Calculated properties

CdCa11O12 (P4/mmm) was studied in r2SCAN, where its crystallographic density Dx equals 3.76 g/cm3, its ΔE vs. competing phases equals 1 meV per atom and its E_coh equals 5.48 eV per atom.
Within r2SCAN, Sn2PtCa(001) (Immm) is found to have a surface formation energy of 0.75 J m⁻².
Within r2SCAN, GaScTe3 (Pnma) is found to have a shear modulus of elasticity of 15 GPa and a Young's modulus of 37 GPa.
Within r2SCAN, Ta4NiMg3Bi2La2Sr4O24 (P-1) is found to have a lowest optical phonon frequency at Γ of 40 cm⁻¹.
Ti2PS2 (R-3m) was studied in r2SCAN, where its crystallographic density Dx equals 3.46 g/cm3, its ΔE vs. competing phases equals 62 meV per atom, its E_coh equals 5.12 eV per atom and its N(EF) equals 0.50 per eV per atom.
Al10Ni5Fe4(110) (I4/m) was studied in r2SCAN, where its surface formation energy equals 2.09 J m⁻².
Within r²SCAN+rVV10, K3CuC4N4(10-11) (R3c) is found to have a surface formation energy of 0.45 J m⁻².
Within HSE06, Tl2WO4 (Fddd) is found to have a calculated direct gap Eg^dir of 3.83 eV.
GeSi2 (P-6m2) was studied in r2SCAN, where its shear modulus of elasticity equals 64 GPa and its Young's modulus equals 155 GPa.
Hg2AgBa2CsTe2Se2F2(021) (Cm) was studied in r²SCAN+rVV10, where its surface formation energy equals 0.45 J m⁻².
Within PBEsol, ZrGe (Fm-3m) is found to have a shear modulus of elasticity of 48 GPa and a Young's modulus of 127 GPa.
Within r²SCAN+U, CoNi3O4 (Cmmm) is found to have a bulk modulus K of 208 GPa.
Within r²SCAN+U, Co3BiO6 (C2/m) (NSP calculation) is found to have an enthalpy of formation of -1.20 eV per atom.
Bi2OSe2 (P4/nmm) was studied in r²SCAN+rVV10, where its enthalpy of formation equals -0.74 eV per atom.
Within HSE06, TiBa3O5 (P4/ncc) is found to have a calculated band gap Eg of 4.53 eV.
ZnCuGeO4 (P4122) was studied in r²SCANh, where its enthalpy of formation equals -1.50 eV per atom.
Within r2SCAN, AlFeCo2(210) (Fm-3m) is found to have a surface formation energy of 2.77 J m⁻².
Within r2SCAN, LuCaSi2 (Pmmn) is found to have a bulk modulus K of 74 GPa.
RaHfN2 (P4/nmm) was studied in r2SCAN, where its enthalpy of formation equals -1.46 eV per atom.
Within r2SCAN, Hf3ScN4 (P63/mmc) is found to have a Wulff shape elongation of 1.33, a Wulff shape flatness of 1, a fraction of the Wulff shape covered by the predominant {hkl} family of 34 %, an average surface energy γ_avg of the Wulff particle of 2.14 J m⁻², an E_f of a 5 nm nanoparticle of -1.813 eV per atom and a Wulff crystal sphericity of 0.94.
Hf3MnSe7 (R-3) was studied in r²SCAN+rVV10, where its enthalpy of formation equals -1.38 eV per atom.
InTaOs2 (Fm-3m) was studied in r2SCAN, where its enthalpy of formation equals -0.15 eV per atom.
CoFe2 (P-3m1) was studied in r²SCAN, from the Fermi surface, where its average unscreened plasma frequency equals 6.05 eV.
GaLaSrO4(001) (Cmcm) was studied in r2SCAN, where its surface formation energy equals 1.10 J m⁻².